First-principles data

[r2SCAN+rVV10 on rescaled PBEsol geometries] NiSi₂, (331) surface, fluorite structure, unreconstructed, terrace ending in a whole Si-Ni-Si layer, vicinal to (111), second lowest-energy edge termination in PBEsol at midway chemical potentials, whose least coordinated atom is Ni with 4 neighbours, with 1 fewer Si atom per period than the crystal and its terraces would have (remark: not checked against measurements): WF = 4.79 eV
[ωB97M-V//ωB97X-D3(BJ)] gaseous Rh(CO), name: carbonylrhodium: ground-state multiplicity = 2
[CCSD(T)//ωB97X-D3(BJ)] electron-impact dissociative attachment of SiFBrI gas forming SiFBr and I⁻ (remark: not checked against measurements): thermochemical reaction threshold ΔE(0 K) = -1.71 eV
[PBEsol + dilute-defect thermodynamics] AuAl₂ (space group Fm3̄m), Al self-interstitial (remark: not checked against measurements): effective defect formation energy in the stoichiometric compound at low temperature = 1.28 eV
[CCSD(T)//ωB97X-D3(BJ)] electron-impact dissociative attachment of WOCl₃ gas forming WCl₃ and O⁻ (remark: not checked against measurements; some of this molecule's thresholds have a large triples correction): thermochemical reaction threshold ΔE(0 K) = 5.67 eV
[r2SCAN+rVV10] otherwise clean 2×1-reconstructed Si(001) with one C atom at the closest like top site that shares no bond with the site, reaction SiH2Cl* → SiH2* + Cl* (decomposition of an adsorbed fragment; the group's Cl moves to a surface Si atom that is three or more bonds from its site, and its Si atom bonds to a surface Si atom that is two bonds from its site) at the two atoms of one dimer (Si-SiH2Cl and Si-Cl), 2.36 nm² simulation cell: d(Cl–Si) at the TS (bond formed) = 2.28 Å, d(Si–Si) at the TS (bond formed) = 3.10 Å, transition-state interatomic distance of the Si–Cl bond broken in the reaction = 2.53 Å, lower bound on the magnitude of the imaginary frequency at the transition state = 179 cm-1
[DFT-LDA] wurtzite Al₀.₆₇Sc₀.₃₃N doped with 8.33% B on the cation sites, (0001) film, ε_xx = ε_yy = -3%, single SQS cell (Al₂₈Sc₁₆B₄N₄₈) (remark: the same calculation in r2SCAN+rVV10 missed its lab check): high-frequency dielectric constant perpendicular to the c axis = 5.56, high-frequency dielectric constant parallel to the c axis = 5.78
[r2SCAN meta-GGA] amorphous InGaZnO_x (In/Ga/Zn molar ratio 2/3/1), Zn atom (neighbours O at 1.99, 2.01, 2.03 and 2.10 Å; H at 1.86 Å; nearest metal Ga at 2.81 Å; 1.86 Å from the defect) at interstitial H (charge 0; as H on metal; nearest metals Zn at 1.9 Å, Zn at 1.9 Å, In at 2.8 Å, In at 3.0 Å and Ga at 3.2 Å) (remark: a learned potential made the glass; the isotropic part lacks core polarization; this form is never the stable one in HSE06): A_iso(⁶⁷Zn) = -27.1 MHz, principal value of A(⁶⁷Zn) with the smallest magnitude = -15.2 MHz, intermediate-magnitude principal value of the ⁶⁷Zn hyperfine tensor = -24.5 MHz, ⁶⁷Zn HFC tensor principal value of greatest magnitude = -41.4 MHz
[HSE06 ΔSCF on r2SCAN+rVV10 geometries] amorphous SiO₂ after drying, with 1.4 free OH/nm² and exposed, strained Si centers, N atom (bonded to H and 2 Si, and to Si of the surface) of intact adsorbed SiMe3(NHSiMe3), adsorption density 0.69 nm⁻² (remark: its lab check passed, but had no case like this; one small patch, and a learned potential made the glass; the surface is metastable, as it has a lower form): N 1s XPS peak position on a binding-energy scale zeroed at the adsorbate-free surface's vacuum level and calibrated with one measured line = 405.41 eV
[scalar-relativistic LDA] single gas-phase pair of neutral Zn and Au atoms, most stable electronic state found, E = 0 for the dissociated atoms (remark: not checked against measurements): energy relative to the separated atoms at R = 0.8 Å = 481.3 eV, energy relative to the separated atoms at R = 0.9 Å = 293.8 eV, energy relative to the separated atoms at R = 1 Å = 183.8 eV, energy relative to the separated atoms at R = 1.1 Å = 116.4 eV, energy relative to the separated atoms at R = 1.2 Å = 73.39 eV, energy relative to the separated atoms at R = 1.3 Å = 45.86 eV
[DFT-LDA] rutile TiO2 with 1 Al for Ti and 1 interstitial H in 8 formula units, lowest arrangement found, (001) film at 0% biaxial strain, space group P1, the ideal rutile cell's axes a ≤ b, single domain at 0 K and fixed strain (remark: the same calculation in r2SCAN+rVV10 missed its lab check; undoped rutile TiO2 comes out much too soft): out-of-plane dielectric constant between fields of ±1 MV/cm = 116, P_ind normal to the film (E = 1 MV/cm, stiffer sense) = 10.20 μC/cm2, energy-storage density W at 1 MV/cm normal to the film in the stiffer sense = 4.93 J/cm³
[LAK on r2SCAN geometries] In-Ga-O in the amorphous phase (In:Ga at. ratio 1:1), O atom (bonded to 2 In and 1 Ga at 1.80 to 2.19 Å), no defects, quench #3 (remark: such values missed their lab check; a learned potential made the glass): ¹⁷O quadrupolar coupling constant C_Q = 4.62 MHz
[scalar-relativistic Hartree-Fock] single gas-phase pair of neutral Ag and Ir atoms, most stable electronic state found, E = 0 for the dissociated atoms (remark: not checked against measurements): energy relative to the separated atoms at R = 0.4 Å = 8069.4 eV, energy relative to the separated atoms at R = 0.45 Å = 5587.0 eV, energy relative to the separated atoms at R = 0.5 Å = 3980.7 eV, energy relative to the separated atoms at R = 0.6 Å = 2176.2 eV, energy relative to the separated atoms at R = 0.7 Å = 1249.9 eV, energy relative to the separated atoms at R = 0.8 Å = 729.3 eV
[transition-state theory on rev-vdW-DF2//r2SCAN+rVV10] β-Si3N4(0001) with 6.0 NH2 and 6.0 NH per nm², reaction N-SiH2(NHtBu)* + NH3 → N-SiH2(NH2)* + tBuNH2 (co-reactant's ligand exchange; following N-H* + SiH2(NHtBu)2 → N-SiH2(NHtBu)* + tBuNH2; the grafted Si is bonded to one NH of the surface), 1.50 nm² cell (remark: r2SCAN+rVV10 missed its lab check on barriers): log10 k_ads→TS (k in s⁻¹) at 300 °C = -0.1, log10 k_ads→TS (k in s⁻¹) at 400 °C = 1.6
[ωB97M-V/SMD//B3LYP-D4 with no outer waters and a literature proton hydration energy] the aqueous equilibrium [Ni(H2PO4)(H2O)5]⁺ ⇌ [Ni(HPO4)(H2O)5] + H⁺, ligand, in any protonation state: phosphate (remark: this method missed its lab check; the method's mean absolute error on like measurements is 4.1 log units): −log₁₀ K_a (T = 25 °C) = 3.1, standard Gibbs free energy of reaction at 25 °C = 17.7 kJ mol⁻¹
[harmonic transition-state theory on RPBE//rev-vdW-DF2] reaction Ru(cymene)(tmm)* + O* → Ru(cyclo[C(CH(CH3)2)CHCHC(CH2)CHCH])(tmm)* + OH* on Ru(0001), cymene: p-cymene, tmm: trimethylenemethane: log10 of the forward reaction rate per site in s⁻¹ at unit coverages and 200 °C = -1.7, log10 of the forward reaction rate per site in s⁻¹ at unit coverages and 300 °C = 0.9, log10 of the forward reaction rate per site in s⁻¹ at unit coverages and 400 °C = 2.6, log10(k_rev/s⁻¹) at 300 °C, per site at unit coverages = -14.2